Simulation summary

Within DFT (PBEsol), indium phosphate (InPO4) (space group Cmmm, no. 65) is found to have a hole effective mass mh* harmonically averaged over directions of 1.485 m0, an arithmetic mean of the Voigt and Reuss shear moduli of 92.94 GPa, a polycrystalline Young's modulus (Hill) of 243.8 GPa, a polycrystalline Poisson's ratio ν (Hill average) of 0.312 and a longitudinal sound speed in the polycrystalline material of 7.650 km s⁻¹.

Within N12, B4PBiSb2 (space group R3m, no. 160) (remark: doubtful: the gap is so narrow that the bands may be inverted) is found to have a hole effective mass mh* harmonically averaged over directions of 0.209 m0.

NaSr2NSe (space group P4/mmm, no. 123) was studied in r2SCAN meta-GGA, where its hole effective mass mh* harmonically averaged over directions equals 0.350 m0 and its median photon energy of the optical transitions equals 4.651 eV.

Within BLYP, Cs2CaCd2Te4 (space group C2/m) is found to have a hole effective mass mh* harmonically averaged over directions of 0.548 m0.

Ba2HfS2Te2 (space group I4/mmm) was studied in r2SCAN meta-GGA, where its hole effective mass mh* harmonically averaged over directions equals 0.344 m0.

ZnBiS2I (space group C2/m) was studied in r2SCAN meta-GGA (remark: doubtful), where its hole effective mass mh* harmonically averaged over directions equals 0.614 m0.

Sr4SeS3 (space group Cmmm, no. 65) was studied in TASK, where its hole effective mass mh* harmonically averaged over directions equals 0.623 m0.

Within r2SCAN meta-GGA, GaAuO3 (space group Cmmm, no. 65) is found to have a hole effective mass mh* harmonically averaged over directions of 1.815 m0 and a Γ-point frequency of the computational cell's topmost phonon branch of 794.8 1/cm.

Within DFT-LDA, Li2HgSe2 (space group I4/mmm, no. 139) is found to have a hole effective mass mh* harmonically averaged over directions of 0.567 m0.

Within HISS, Cs2Rb2Au2HCl (space group P2/m, no. 10) is found to have a hole effective mass mh* harmonically averaged over directions of 0.708 m0, an arithmetic mean of the Voigt and Reuss shear moduli of 5.48 GPa, a polycrystalline Young's modulus (Hill) of 13.97 GPa, a Γ-point frequency of the computational cell's topmost phonon branch of 504.0 1/cm, an enthalpy of mixing ΔH_mix from the P2/m end members Cs4Au2HCl and Rb4Au2HCl of 3.174 meV atom⁻¹ and a polycrystalline Poisson's ratio ν (Hill average) of 0.274.

Within DFT (PBEsol), CdHgZn5S7 (space group R3m) is found to have a hole effective mass mh* harmonically averaged over directions of 0.468 m0.

Within HSE06 hybrid DFT, RbGaAsH (space group P3m1) (remark: doubtful) is found to have a hole effective mass mh* harmonically averaged over directions of 0.193 m0.

RbLi2Sb (space group R-3m, no. 166) was studied in DFT (PBEsol), where its hole effective mass mh* harmonically averaged over directions equals 0.284 m0, its arithmetic mean of the Voigt and Reuss shear moduli equals 12.92 GPa, its polycrystalline Young's modulus (Hill) equals 31.04 GPa, its stiffness matrix element C11 equals 61.24 GPa and its stiffness matrix element C12 equals 9.40 GPa.

Ag2GaBS4 (space group I-4, no. 82) was studied in HSE06 hybrid DFT, where its hole effective mass mh* harmonically averaged over directions equals 0.811 m0.

Na2LaInTe4 (space group P2/m) was studied in r2SCAN meta-GGA, where its hole effective mass mh* harmonically averaged over directions equals 0.314 m0.

BiSeO (space group I4/mmm, no. 139) was studied in optB88-vdW, where its hole effective mass mh* harmonically averaged over directions equals 0.641 m0.

Within HISS, HgZn3S2Se2 (space group Cmm2) is found to have a hole effective mass mh* harmonically averaged over directions of 0.350 m0, an arithmetic mean of the Voigt and Reuss shear moduli of 28.94 GPa, a polycrystalline Young's modulus (Hill) of 76.38 GPa, a polycrystalline Poisson's ratio ν (Hill average) of 0.320, a longitudinal sound speed in the polycrystalline material of 4.370 km s⁻¹ and a vt (polycrystal) of 2.251 km s⁻¹.

Within r2SCAN meta-GGA, Ba2SrAl2MoO9 (space group P-3m1, no. 164) is found to have a hole effective mass mh* harmonically averaged over directions of 1.170 m0, a Γ-point frequency of the computational cell's topmost phonon branch of 776.6 1/cm and an enthalpy of mixing ΔH_mix from the P-3m1 end members Sr3Al2MoO9 and Ba3Al2MoO9 of 6.576 meV atom⁻¹.

Within DFT (PBEsol), K4Li4Se3S (space group I4mm) (remark: doubtful) is found to have a hole effective mass mh* harmonically averaged over directions of 0.989 m0.

Rb2Na4Ag2S3O (space group Pm, no. 6) was studied in r2SCAN meta-GGA (remark: doubtful), where its hole effective mass mh* harmonically averaged over directions equals 8.041 m0.

Within r2SCAN meta-GGA, MgCd2HgS4 (space group Pm, no. 6) is found to have a hole effective mass mh* harmonically averaged over directions of 0.452 m0.

BeHg2MgTe4 (space group I-4) was studied in DFT (PBEsol), where its hole effective mass mh* harmonically averaged over directions equals 0.196 m0, its arithmetic mean of the Voigt and Reuss shear moduli equals 17.23 GPa, its polycrystalline Young's modulus (Hill) equals 45.73 GPa, its stiffness matrix element C11 equals 57.80 GPa and its stiffness matrix element C12 equals 36.62 GPa.

BeCd3Se2Te2 (space group Cmm2, no. 35) was studied in DFT (PBEsol), where its hole effective mass mh* harmonically averaged over directions equals 0.548 m0, its arithmetic mean of the Voigt and Reuss shear moduli equals 19.02 GPa, its polycrystalline Young's modulus (Hill) equals 50.74 GPa, its polycrystalline Poisson's ratio ν (Hill average) equals 0.334 and its longitudinal sound speed in the polycrystalline material equals 3.666 km s⁻¹.

Within r2SCAN meta-GGA, CaS3 (space group Aea2) is found to have a hole effective mass mh* harmonically averaged over directions of 0.693 m0.

Within r2SCAN+D3(BJ), calcium scandate (CaSc2O4) (space group Fd-3m, no. 227) is found to have a hole effective mass mh* harmonically averaged over directions of 1.556 m0.

Ba2ScO3F (space group P4/nmm, no. 129) was studied in r2SCAN meta-GGA, where its hole effective mass mh* harmonically averaged over directions equals 2.048 m0.

Within r2SCAN meta-GGA, potassium metaarsenate (KAsO3) (space group R-3, no. 148) (remark: doubtful) is found to have a hole effective mass mh* harmonically averaged over directions of 3.956 m0.

Within r2SCAN meta-GGA, Ag2Ga2STe3 (space group C2, no. 5) is found to have a hole effective mass mh* harmonically averaged over directions of 0.226 m0.

SnSi11 (space group P-4m2, no. 115) was studied in GFN1-xTB (tight binding) (remark: doubtful: the gap is so narrow that the bands may be inverted), where its hole effective mass mh* harmonically averaged over directions equals 0.266 m0.

Li2AuBr (space group Fm-3m, no. 225) was studied in r2SCAN meta-GGA, where its hole effective mass mh* harmonically averaged over directions equals 0.210 m0, its stiffness matrix element C11 equals 82.43 GPa, its stiffness matrix element C12 equals 2.91 GPa and its stiffness matrix element C44 equals -4.63 GPa.

Ag2Zn2AlGaTe6 (space group P1) was studied in mBJ (remark: doubtful), where its hole effective mass mh* harmonically averaged over directions equals 0.730 m0.

Within r2SCAN+D3(BJ)-ATM, Li3Ag2AuF6 (space group C2/m, no. 12) (remark: doubtful) is found to have a hole effective mass mh* harmonically averaged over directions of 0.914 m0.